Simulation summary

manganese titanium fluoride (MnTiF6) (space group R-3, no. 148) | r2SCAN+U | stabilisation energy of spiral magnetic order with respect to the lowest-energy collinear order: 0.0 meV per magnetic atom | departure from collinearity between the closest mutually rotated neighbouring moments in the spiral: 0.00 ° | turn angle per unit length of the magnetic spiral: 0 ° per nm
Co-Ru compound CoRu7 (space group P-6m2, no. 187) | r²SCAN | stabilisation energy of spiral magnetic order with respect to the lowest-energy collinear order: 6.5 meV per magnetic atom | modulation period of the spiral spin structure: 8 Å | departure from collinearity between the closest mutually rotated neighbouring moments in the spiral: 69 ° | turn angle per unit length of the magnetic spiral: 476 ° per nm
Na2FeMoO4 (space group P2/m) | r2SCAN+U | stabilisation energy of spiral magnetic order with respect to the lowest-energy collinear order: 0.0 meV per magnetic atom | turn angle per unit length of the magnetic spiral: 0 ° per nm | departure from collinearity between the closest mutually rotated neighbouring moments in the spiral: 0.00 ° | fraction of the spin-twist energy cost canceled by competing exchange interactions: 10 %
copper iron aluminum oxide (Cu2FeAlO4) (space group R-3m, no. 166) | r2SCAN+U | stabilisation energy of spiral magnetic order with respect to the lowest-energy collinear order: 0.4 meV per magnetic atom
lutetium copper manganese oxide (Lu2CuMnO5) (space group P-6m2, no. 187) | r2SCAN+U | stabilisation energy of spiral magnetic order with respect to the lowest-energy collinear order: 4.0 meV per magnetic atom | turn angle per unit length of the magnetic spiral: 718 ° per nm | modulation period of the spiral spin structure: 5 Å | departure from collinearity between the closest mutually rotated neighbouring moments in the spiral: 60 °
calcium vanadium oxide (Ca4V3O7) (space group R-3, no. 148) | r2SCAN+U | stabilisation energy of spiral magnetic order with respect to the lowest-energy collinear order: 3.1 meV per magnetic atom | turn angle per unit length of the magnetic spiral: 293 ° per nm | modulation period of the spiral spin structure: 12 Å | departure from collinearity between the closest mutually rotated neighbouring moments in the spiral: 86 °
iron titanium oxide (FeTiO3) (space group P-1, no. 2) | r2SCAN+U | stabilisation energy of spiral magnetic order with respect to the lowest-energy collinear order: 0.0 meV per magnetic atom | turn angle per unit length of the magnetic spiral: 0 ° per nm | departure from collinearity between the closest mutually rotated neighbouring moments in the spiral: 0.00 ° | fraction of the spin-twist energy cost canceled by competing exchange interactions: 25 %
rhenium technetium oxide (Re2TcO6) (space group P-31m, no. 162) | r2SCAN+U | stabilisation energy of spiral magnetic order with respect to the lowest-energy collinear order: 0.0 meV per magnetic atom | turn angle per unit length of the magnetic spiral: 0 ° per nm | departure from collinearity between the closest mutually rotated neighbouring moments in the spiral: 0.00 ° | fraction of the spin-twist energy cost canceled by competing exchange interactions: 100 %
barium molybdenum technetium oxide (Ba4Mo2TcO12) (space group P6_3mc, no. 186) | r2SCAN+U | stabilisation energy of spiral magnetic order with respect to the lowest-energy collinear order: 5.4 meV per magnetic atom | modulation period of the spiral spin structure: 9 Å | departure from collinearity between the closest mutually rotated neighbouring moments in the spiral: 60 ° | turn angle per unit length of the magnetic spiral: 418 ° per nm
Mn-Ni compound MnNi4 (space group I4/m, no. 87) | r²SCAN | stabilisation energy of spiral magnetic order with respect to the lowest-energy collinear order: 0.0 meV per magnetic atom | fraction of the spin-twist energy cost canceled by competing exchange interactions: 15 % | departure from collinearity between the closest mutually rotated neighbouring moments in the spiral: 0.00 ° | turn angle per unit length of the magnetic spiral: 0 ° per nm
tungsten oxide (W2O5) (space group Cm, no. 8) | r2SCAN+U | stabilisation energy of spiral magnetic order with respect to the lowest-energy collinear order: 1.1 meV per magnetic atom | turn angle per unit length of the magnetic spiral: 160 ° per nm | modulation period of the spiral spin structure: 23 Å | departure from collinearity between the closest mutually rotated neighbouring moments in the spiral: 86 °
Ca2Mg2Cd2NiO7 (space group R-3m) | r²SCAN | stabilisation energy of spiral magnetic order with respect to the lowest-energy collinear order: 1.0 meV per magnetic atom | turn angle per unit length of the magnetic spiral: 288 ° per nm | modulation period of the spiral spin structure: 13 Å | departure from collinearity between the closest mutually rotated neighbouring moments in the spiral: 88 °
iron cobalt germanide (Fe14CoGe) (space group Cmmm, no. 65) | r²SCAN | stabilisation energy of spiral magnetic order with respect to the lowest-energy collinear order: 0.0 meV per magnetic atom | fraction of the spin-twist energy cost canceled by competing exchange interactions: 30 % | departure from collinearity between the closest mutually rotated neighbouring moments in the spiral: 0.00 ° | turn angle per unit length of the magnetic spiral: 0 ° per nm
Pt-Mn-Al compound Pt2MnAl (space group I4/mmm, no. 139) | r²SCAN | stabilisation energy of spiral magnetic order with respect to the lowest-energy collinear order: 0.0 meV per magnetic atom | turn angle per unit length of the magnetic spiral: 0 ° per nm | departure from collinearity between the closest mutually rotated neighbouring moments in the spiral: 0.00 ° | fraction of the spin-twist energy cost canceled by competing exchange interactions: 75 %
FeAlRh2O6 (space group R3) | r2SCAN+U | stabilisation energy of spiral magnetic order with respect to the lowest-energy collinear order: 0.0 meV per magnetic atom | fraction of the spin-twist energy cost canceled by competing exchange interactions: 15 % | departure from collinearity between the closest mutually rotated neighbouring moments in the spiral: 0.00 ° | turn angle per unit length of the magnetic spiral: 0 ° per nm
Cu8Cr4Ge7O24 (space group P2/m, no. 10) | r2SCAN+U | stabilisation energy of spiral magnetic order with respect to the lowest-energy collinear order: 1.2 meV per magnetic atom | departure from collinearity between the closest mutually rotated neighbouring moments in the spiral: 78 °
titanium tantalum oxide (TiTa2O6) (space group C2/m, no. 12) | r2SCAN+U | stabilisation energy of spiral magnetic order with respect to the lowest-energy collinear order: 0.0 meV per magnetic atom | fraction of the spin-twist energy cost canceled by competing exchange interactions: 20 % | departure from collinearity between the closest mutually rotated neighbouring moments in the spiral: 0.00 ° | turn angle per unit length of the magnetic spiral: 0 ° per nm
Mn-Ir-Ga compound MnIr3Ga2 (space group P-3m1, no. 164) | r²SCAN | stabilisation energy of spiral magnetic order with respect to the lowest-energy collinear order: 0.0 meV per magnetic atom | turn angle per unit length of the magnetic spiral: 0 ° per nm | departure from collinearity between the closest mutually rotated neighbouring moments in the spiral: 0.00 ° | fraction of the spin-twist energy cost canceled by competing exchange interactions: 25 %
Zn2NiO3 (space group P-3m1) | r2SCAN+U | stabilisation energy of spiral magnetic order with respect to the lowest-energy collinear order: 1.3 meV per magnetic atom | turn angle per unit length of the magnetic spiral: 254 ° per nm | modulation period of the spiral spin structure: 14 Å | departure from collinearity between the closest mutually rotated neighbouring moments in the spiral: 76 °
Mn-Pd-Au compound Mn2PdAu (space group I4/mmm, no. 139) | r²SCAN | stabilisation energy of spiral magnetic order with respect to the lowest-energy collinear order: 0.0 meV per magnetic atom | turn angle per unit length of the magnetic spiral: 0 ° per nm | departure from collinearity between the closest mutually rotated neighbouring moments in the spiral: 0.00 ° | fraction of the spin-twist energy cost canceled by competing exchange interactions: 20 %
KFeCrV2O8(OH) (space group P21/m) | r²SCAN | stabilisation energy of spiral magnetic order with respect to the lowest-energy collinear order: 0.8 meV per magnetic atom | turn angle per unit length of the magnetic spiral: 192 ° per nm | modulation period of the spiral spin structure: 19 Å | departure from collinearity between the closest mutually rotated neighbouring moments in the spiral: 55 °
CsV3TeSe2 (space group P2_1/m, no. 11) | r2SCAN+D4 | stabilisation energy of spiral magnetic order with respect to the lowest-energy collinear order: 0.0 meV per magnetic atom | turn angle per unit length of the magnetic spiral: 0 ° per nm | departure from collinearity between the closest mutually rotated neighbouring moments in the spiral: 0.00 °
Mn-Co-Ru compound Mn3CoRu4 (space group P6_3/mmc, no. 194) | r²SCAN | stabilisation energy of spiral magnetic order with respect to the lowest-energy collinear order: 0.0 meV per magnetic atom | turn angle per unit length of the magnetic spiral: 0 ° per nm | departure from collinearity between the closest mutually rotated neighbouring moments in the spiral: 0.00 °
bismuth iron oxide (Bi2Fe4O9) (space group Pbam, no. 55) | r2SCAN+U | stabilisation energy of spiral magnetic order with respect to the lowest-energy collinear order: 0.0 meV per magnetic atom | departure from collinearity between the closest mutually rotated neighbouring moments in the spiral: 0.00 ° | turn angle per unit length of the magnetic spiral: 0 ° per nm